DFT results

Sc5Pd2Au (space group I4/mcm), Pd_Sc^× (12-fold site), supercell of 32 atoms
functional: HSE06
density of states within about 0.4 eV of the Fermi energy: 0.713 states/eV per atom

V3B2 (space group P4/mbm), Cu_V (6-fold site), 8.33% Cu-doped
functional: PBEsol
density of states within about 0.4 eV of the Fermi energy: 0.513 states/eV per atom